{"compound": "cubic diamond (C)", "system": "Tc_{C} defect, overall spin moment 2 μB when the defect charge is +1, 1 μB when it is 0", "method": "HSE06", "remark": "such values missed their lab check", "relaxation energy (charge +1, from the geometry of charge 0) [eV]": 0.04, "Huang Rhys factor (charge +1, from the geometry of charge 0)": 0.40, "effective phonon energy (charge +1, along the +1/0 configuration coordinate) [meV]": 95, "relaxation energy (charge 0, from the geometry of charge +1) [eV]": 0.04, "Huang Rhys factor (charge 0, from the geometry of charge +1)": 0.40, "effective phonon energy (charge 0, along the +1/0 configuration coordinate) [meV]": 96}
{"compound": "magnesium oxide MgO", "system": "B_{Mg} defect, overall spin moment 0 μB when the defect charge is +1, 1 μB when it is 0", "method": "DD-r2SCAN", "remark": "such values missed their lab check", "relaxation energy (charge +1, from the geometry of charge 0) [eV]": 2.19, "Huang Rhys factor (charge +1, from the geometry of charge 0)": 26, "effective phonon energy (charge +1, along the +1/0 configuration coordinate) [meV]": 81, "effective phonon energy (charge 0, along the +1/0 configuration coordinate) [meV]": 81, "emission width at 0 K (hole capture at charge 0) [eV]": 0.95}
{"compound": "monoclinic ZrO2", "space_group": "P21/c", "system": "Ta on Zr's site, net spin 0 μB at charge +1 and 1 μB at charge 0", "method": "HSE06", "remark": "from an extrapolated curve; such values missed their lab check", "relaxation energy (charge 0, from the geometry of charge +1) [eV]": 0.75, "Huang Rhys factor (charge 0, from the geometry of charge +1)": 12}
{"compound": "wurtzite AlN", "space_group": "P63mc", "system": "Zn on Al's site next to interstitial H, net spin 0 μB at charge 0 and 1 μB at charge -1, in a metastable form at charge 0", "method": "HSE06", "remark": "one charge is never the lowest (negative U); such values missed their lab check", "relaxation energy (charge 0, from the geometry of charge -1) [eV]": 4.19}
{"compound": "Si", "system": "C_{i} defect, overall spin moment 0 μB when the defect charge is 0, 1 μB when it is -1", "method": "HSE06", "remark": "such values missed their lab check", "relaxation energy (charge 0, from the geometry of charge -1) [eV]": 0.17, "Huang Rhys factor (charge 0, from the geometry of charge -1)": 7.5, "effective phonon energy (charge 0, along the 0/-1 configuration coordinate) [meV]": 22, "relaxation energy (charge -1, from the geometry of charge 0) [eV]": 0.06, "Huang Rhys factor (charge -1, from the geometry of charge 0)": 3.3, "effective phonon energy (charge -1, along the 0/-1 configuration coordinate) [meV]": 19}
{"compound": "zinc-blende GaP", "space_group": "F-43m", "system": "interstitial Ga, net spin 0 μB at charge +1 and 1 μB at charge 0", "method": "HSE06", "remark": "one charge is never the lowest (negative U); such values missed their lab check", "relaxation energy (charge +1, from the geometry of charge 0) [eV]": 1.03}
{"compound": "zinc-blende GaAs", "space_group": "F-43m", "system": "interstitial Ru, net spin 0 μB at charge +2 and 1 μB at charge +1", "method": "DD-r2SCAN", "remark": "such values missed their lab check", "relaxation energy (charge +2, from the geometry of charge +1) [eV]": 0.19, "Huang Rhys factor (charge +2, from the geometry of charge +1)": 14, "effective phonon energy (charge +2, along the +2/+1 configuration coordinate) [meV]": 13, "relaxation energy (charge +1, from the geometry of charge +2) [eV]": 0.17, "Huang Rhys factor (charge +1, from the geometry of charge +2)": 13, "effective phonon energy (charge +1, along the +2/+1 configuration coordinate) [meV]": 12}
{"compound": "HfO2", "space_group": "Pca21", "system": "Zr on Hf's site, net spin 0 μB at charge 0 and 1 μB at charge -1", "method": "HISS", "remark": "from an extrapolated curve; such values missed their lab check", "relaxation energy (charge -1, from the geometry of charge 0) [eV]": 0.89, "Huang Rhys factor (charge -1, from the geometry of charge 0)": 16}
{"compound": "beta-Si3N4", "system": "(Ge_{Si} + P_{Si}) complex, N↑ − N↓ equivalent to 1 μB at q = 0 and 0 μB at q = -1, higher-lying local minimum at q = 0", "method": "r2SCAN", "remark": "one charge is never the lowest (negative U); it has rearranged away from the named sites; such values missed their lab check", "relaxation energy (charge 0, from the geometry of charge -1) [eV]": 1.70, "relaxation energy (charge -1, from the geometry of charge 0) [eV]": 2.96}
{"compound": "zinc oxide ZnO", "system": "(Ga_{Zn} + V_{Zn}) complex, overall spin moment 1 μB when the defect charge is 0, 0 μB when it is -1", "method": "HISS", "remark": "such values missed their lab check", "relaxation energy (charge 0, from the geometry of charge -1) [eV]": 0.92, "Huang Rhys factor (charge 0, from the geometry of charge -1)": 28, "effective phonon energy (charge 0, along the 0/-1 configuration coordinate) [meV]": 28, "relaxation energy (charge -1, from the geometry of charge 0) [eV]": 1.08, "Huang Rhys factor (charge -1, from the geometry of charge 0)": 28, "effective phonon energy (charge -1, along the 0/-1 configuration coordinate) [meV]": 34}
{"compound": "gallium nitride GaN", "system": "(Li_{Ga} + Zn_{Ga}) complex, overall spin moment 1 μB when the defect charge is -2, 0 μB when it is -3", "method": "HSE06", "remark": "the pair isn't bound at some charges; such values missed their lab check", "relaxation energy (charge -2, from the geometry of charge -3) [eV]": 0.62, "Huang Rhys factor (charge -2, from the geometry of charge -3)": 15, "effective phonon energy (charge -2, along the -2/-3 configuration coordinate) [meV]": 36, "relaxation energy (charge -3, from the geometry of charge -2) [eV]": 0.73, "Huang Rhys factor (charge -3, from the geometry of charge -2)": 16, "effective phonon energy (charge -3, along the -2/-3 configuration coordinate) [meV]": 42}
{"compound": "α-Al2O3", "system": "Mo_{Al} defect, overall spin moment 2 μB when the defect charge is -1, 1 μB when it is -2", "method": "HISS", "remark": "such values missed their lab check", "relaxation energy (charge -1, from the geometry of charge -2) [eV]": 1.24, "Huang Rhys factor (charge -1, from the geometry of charge -2)": 18, "effective phonon energy (charge -1, along the -1/-2 configuration coordinate) [meV]": 59, "relaxation energy (charge -2, from the geometry of charge -1) [eV]": 1.17, "Huang Rhys factor (charge -2, from the geometry of charge -1)": 17, "effective phonon energy (charge -2, along the -1/-2 configuration coordinate) [meV]": 57}
{"compound": "hafnium zirconium oxide HfZrO4", "space_group": "Pc", "system": "Rh_{Hf} defect, N↑ − N↓ equivalent to 1 μB at q = -4 and 0 μB at q = -5, higher-lying local minimum at q = -5", "method": "HSE06", "remark": "it has rearranged away from the named sites; one charge is never the lowest (negative U); such values missed their lab check", "relaxation energy (charge -4, from the geometry of charge -5) [eV]": 1.14, "Huang Rhys factor (charge -4, from the geometry of charge -5)": 40, "effective phonon energy (charge -4, along the -4/-5 configuration coordinate) [meV]": 23, "relaxation energy (charge -5, from the geometry of charge -4) [eV]": 1.12, "Huang Rhys factor (charge -5, from the geometry of charge -4)": 37, "effective phonon energy (charge -5, along the -4/-5 configuration coordinate) [meV]": 25}
{"compound": "bixbyite In2O3", "space_group": "Ia-3", "system": "Mg on In's site next to a vacancy of In, on the In site with 6 O neighbours at a mean 2.18 Å and the In site with 6 O neighbours at a mean 2.19 Å, net spin 4 μB at charge +2 and 3 μB at charge +1", "method": "HISS", "remark": "the same atoms are lower as another defect; such values missed their lab check", "relaxation energy (charge +2, from the geometry of charge +1) [eV]": 1.17, "Huang Rhys factor (charge +2, from the geometry of charge +1)": 37, "effective phonon energy (charge +2, along the +2/+1 configuration coordinate) [meV]": 28, "relaxation energy (charge +1, from the geometry of charge +2) [eV]": 1.24, "Huang Rhys factor (charge +1, from the geometry of charge +2)": 36, "effective phonon energy (charge +1, along the +2/+1 configuration coordinate) [meV]": 31}
{"compound": "rutile SnO2", "space_group": "P4_2/mnm", "system": "N_{O} defect, overall spin moment 1 μB when the defect charge is 0, 0 μB when it is -1", "method": "HSE06", "remark": "such values missed their lab check", "relaxation energy (charge 0, from the geometry of charge -1) [eV]": 1.03, "Huang Rhys factor (charge 0, from the geometry of charge -1)": 27, "effective phonon energy (charge 0, along the 0/-1 configuration coordinate) [meV]": 32, "relaxation energy (charge -1, from the geometry of charge 0) [eV]": 1.03, "Huang Rhys factor (charge -1, from the geometry of charge 0)": 25, "effective phonon energy (charge -1, along the 0/-1 configuration coordinate) [meV]": 34}
{"compound": "calcium fluoride CaF2", "space_group": "Fm-3m", "system": "F_{i} defect, overall spin moment 1 μB when the defect charge is 0, 0 μB when it is -1", "method": "r2SCAN", "remark": "from an extrapolated curve; such values missed their lab check", "relaxation energy (charge 0, from the geometry of charge -1) [eV]": 1.63, "Huang Rhys factor (charge 0, from the geometry of charge -1)": 41}